Simulation summary

hybrid DFT (HSE06) predicts that CrB3 [R-3m, No. 166] (remark: doubtful: it includes the strain energy of another functional's geometry) has a heat of formation of -0.04 eV per atom.

DFT (r2SCAN) gives Sn2GeSi5 [Imm2] a heat of formation of 0.14 eV per atom.

DFT (r2SCAN) predicts that Sc3InGa2Al4As10 [C2, No. 5] has a heat of formation of -0.68 eV per atom.

DFT (PBEsol) predicts that TiNb2Si2 [P4/mbm] has a heat of formation of -0.83 eV per atom.

PET-OMat-S (machine-learned potential) gives Pd4AgCuAl2 [R-3m, No. 166] a heat of formation of -0.57 eV per atom.

TPSS predicts that SrRhO6Cl [P312] (remark: doubtful: it includes the strain energy of another functional's geometry) has a heat of formation of -0.56 eV per atom.

DFT (r2SCAN) predicts that Cs2PdF6 [Fm-3m, No. 225] has a heat of formation of -2.37 eV per atom.

DFT (PBEsol) predicts that Pd6Cu2B [Fm-3m, No. 225] has a heat of formation of -0.14 eV per atom.

PET-OMat-S (machine-learned potential) predicts that IrPtCuAl3 [Pmm2, No. 25] has a heat of formation of -0.22 eV per atom.

optB86b-vdW gives Pb3SnS2Se2 [Pmm2, No. 25] a heat of formation of -0.61 eV per atom.

PBEsol+D3(BJ) predicts that Pb3Hg3S4Te2 [P3m1, No. 156] (remark: doubtful: it includes the strain energy of another functional's geometry) has a heat of formation of -0.20 eV per atom.

RPA@PBEsol predicts that Mn2GeAl [P4/mmm, No. 123] (remark: doubtful: it includes the strain energy of another functional's geometry) has a heat of formation of -0.09 eV per atom.

PET-OMat-S (machine-learned potential) gives In2AsSb2P5 [I-4m2, No. 119] (remark: doubtful: it relaxed to a cell whose proportions differ from the given one's by over 8%) a heat of formation of 0.18 eV per atom.

MS1 predicts that Nb4Pt5Pd [P4/mmm] (remark: doubtful: it includes the strain energy of another functional's geometry) has a heat of formation of -0.65 eV per atom.

SevenNet-l3i5 (machine-learned potential) gives MnFe2PdCo2 [P4mm, No. 99] a heat of formation of -0.05 eV per atom.

DFT (r2SCAN) gives MnPt2Co3 [C2/m, No. 12] a heat of formation of -0.18 eV per atom.

DFT (LDA) gives Sn4GeSi7 [P3m1] (remark: doubtful: it includes the strain energy of another functional's geometry) a heat of formation of 0.16 eV per atom.

DFT (r2SCAN) predicts that AuAlO2 [I-42d, No. 122] has a heat of formation of -1.80 eV per atom.

hybrid DFT (HSE06) predicts that V2Sn [Cmcm, No. 63] (remark: doubtful: it includes the strain energy of another functional's geometry) has a heat of formation of -0.09 eV per atom.

RPA@r²SCAN predicts that HfSnS4 [P2/m] has a heat of formation of -1.17 eV per atom.

vdW-DF2 predicts that MoIr3 [Cmcm, No. 63] (remark: doubtful: it includes the strain energy of another functional's geometry) has a heat of formation of -0.14 eV per atom.

r²SCAN+D3(BJ) predicts that Ga5Al3Se5S3 [P3m1, No. 156] has a heat of formation of -0.79 eV per atom.

SevenNet-0 (machine-learned potential) gives LiYbRhSb [F-43m, No. 216] a heat of formation of -0.77 eV per atom.

r²SCAN+rVV10 predicts that Sn4Te3SeH4I4 [R3m, No. 160] has a heat of formation of -0.01 eV per atom.

DFT (LDA) predicts that NiTa2Se6 [C2/m] (remark: doubtful: it includes the strain energy of another functional's geometry) has a heat of formation of -0.65 eV per atom.

AM05 gives Sc2Ag [I4/mmm, No. 139] a heat of formation of -0.15 eV per atom.

r²SCAN+D3(BJ)+SOC gives NbMoAuAl5 [Pmm2, No. 25] a heat of formation of -0.41 eV per atom.

RPA@r²SCAN gives CoCN2 [P6_3/mmc, No. 194] a heat of formation of 0.38 eV per atom.

PET-OMAD-S (machine-learned potential) predicts that In2GaAlAs4 [P3m1, No. 156] has a heat of formation of -0.25 eV per atom.

PET-OMat-S (machine-learned potential) gives Ag6Sn [R-3m, No. 166] a heat of formation of 0.00 eV per atom.

optB88-vdW gives Ti3C2 [P-3m1, No. 164] (remark: doubtful: it includes the strain energy of another functional's geometry) a heat of formation of -0.84 eV per atom.

DFT (PBEsol) predicts that Hf3Co4Al [R-3m, No. 166] has a heat of formation of -0.47 eV per atom.